Calculated properties

Formula; Space group; Case; Functional; Remark; Formation enthalpy [eV atom⁻¹]; measured
HfVB2; Pmn21; -; r2SCAN; -; -0.76; -
InGa2Sb3; Imm2; -; revPBE+D3(BJ); doubtful: it includes the strain energy of another functional's geometry; -0.05; -
In2AlSb3; C2221; -; LDA; -; -0.11; -
Ru6GeSn; R-3m; -; PET-OMat-S (machine-learned potential); -; 0.18; -
WCu; Pm-3m; -; MACE-MPA-0 (machine-learned potential); -; 0.56; -
NbSi3C2Ge2; Cm; -; PBEsol; doubtful: it includes the strain energy of another functional's geometry; 0.06; -
ZrWO4; P2/c; -; PBE; -; -2.42; -
η-AuSn4; Ccce; -; LDA; doubtful: it includes the strain energy of another functional's geometry; -0.12; AuSn4 (phase not stated): formation enthalpy = -9.25 kcal/mol (298.15 K)
ZrMoS4; P-6m2; -; SCAN; doubtful: it includes the strain energy of another functional's geometry; -1.19; -
LiAu7O4; C2/m; -; PBEsol; -; -0.14; -
Cd2TiGeO6; R3; -; PBE; -; -1.84; -
Sr2HfMnO6; P4/mmm; relaxed from P4/mmm; AM05; "not the ground state; doubtful: it includes the strain energy of another functional's geometry"; -2.88; -
CsCl-type AgBr; -; -; PBEsol; -; -0.20; AgBr (Fm-3m): formation enthalpy = -100.37 kJ/mol (298 K)
B6P3AsSb2; Pm; -; PBE; doubtful: it includes the strain energy of another functional's geometry; 0.01; -
Au2PbSnS5; P3m1; -; rSCAN; doubtful: it includes the strain energy of another functional's geometry; -0.15; -
CsAuSe; Cmcm; -; TPSS; -; -0.73; -
MgSn4S3Se2; Cm; -; PBE; -; -0.58; -
Sc3Al2N5; I4/mmm; -; TPSS; doubtful: it includes the strain energy of another functional's geometry; -1.60; -
HfZr3O8; Pmm2; -; PW91; doubtful: it includes the strain energy of another functional's geometry; -3.41; -
Be3CdO4; Amm2; -; PBE; -; -2.07; -
rhombohedral AgSbTe2; -; -; PW91; doubtful: it includes the strain energy of another functional's geometry; -0.07; AgSbTe2 (Fm-3m): formation enthalpy = -44.5 kJ/mol (298 K, EMF)
Li2TaVO6; P4/m; -; PBE; -; -2.38; -
SbB3O6; C2; -; SevenNet-l3i5 (machine-learned potential); -; -2.15; -
Hf2Zr3N5; R-3m; -; PBEsol; doubtful: it includes the strain energy of another functional's geometry; -1.96; -